Simulation summary

Within r2SCAN meta-GGA, Gd3Si6N11 [P4bm] is found to have a computed band gap of 2.89 eV.
VSbO4 [C2/c] was studied in HSE06 hybrid DFT, where its computed band gap equals 3.03 eV.
Al4Cr3Te10 [R3m] was studied in r²SCAN+rVV10, where its density equals 5.18 g/cm³, its energy above competing phases equals 43 meV/atom, its cohesive energy equals 3.47 eV/atom and its states at Fermi level equals 0.21 per eV per atom.
Co3Rh2Pd4 [R-3m] was studied in r2SCAN meta-GGA, where its density equals 11.02 g/cm³, its energy above competing phases equals 40 meV/atom, its cohesive energy equals 4.59 eV/atom and its states at Fermi level equals 0.80 per eV per atom.
Within r2SCAN meta-GGA, the C54 TiSi2(311) surface is found to have a surface energy of 1.82 J/m2.
Ca2Ge3O8 [C2/m] was studied in HSEsol, where its formation energy equals -2.33 eV/atom.
Within HSE06 hybrid DFT, ordered Mg0.8Zn0.2O [I4/m] is found to have a computed band gap of 5.21 eV.
Within a fit to the RPA's screening (on r²SCAN's bands), Ca2SnTe3 [I4/mmm] is found to have an inverse range of the screening of 1.13 Å⁻¹.
Within r²SCAN+rVV10, In2IrO6 [P4_2/mnm] is found to have a magnetic moment of 0.00 μB/atom.
the V6ReFe(104) surface [I4/mmm] was studied in r2SCAN meta-GGA, where its work function equals 4.05 eV.
Within r2SCAN meta-GGA, Hf3Os2Bi [P4/mmm] is found to have a magnetic moment of 0.00 μB/atom.
Within r2SCAN meta-GGA, the (102) surface of B2CS [I-42d] is found to have a surface energy of 1.81 J/m2.
the BaMgO2(11-22) surface [P3_121] was studied in r2SCAN meta-GGA, where its surface energy equals 1.07 J/m2.
Within r2SCAN meta-GGA, CuAuO2 [R-3m] (remark: the magnetic order is undecided) is found to have a magnetic moment of 0.00 μB/atom.
ScMo3 [Fm-3m] was studied in r2SCAN meta-GGA, where its formation energy equals 0.16 eV/atom.
TlBa4In3O10 [Pma2] was studied in r2SCAN meta-GGA, where its volume equals 17.2 Å³/atom.
Na2ZrSnTe4 [P2/c] was studied in r²SCAN+rVV10, where its volume equals 30.2 Å³/atom.
NaGdAu14Se16 [C2/m] was studied in r²SCAN+rVV10, where its volume equals 23.8 Å³/atom.
Within r²SCAN+U, LaV15F48 [P-1] is found to have a largest atomic moment of 1.55 μB, a magnetisation of 0.42 T and a lead of parallel spins over the best other order of 1 meV per magnetic atom.
GdHS [P-6m2] was studied in r2SCAN meta-GGA, where its bulk modulus equals 94 GPa.
Within r2SCAN meta-GGA, NiTl3 [P4_2/mnm] is found to have a bulk modulus of 49 GPa.
Within HSE06 hybrid DFT, HgMo7Si14N28 [P-6] is found to have a computed band gap of 2.33 eV.
Within r2SCAN meta-GGA, ThRu2Ge2 [I4/mmm] is found to have a formation energy of -0.74 eV/atom.
Mg9PdSi10P20 [P1] was studied in r2SCAN meta-GGA, where its volume equals 20.8 Å³/atom.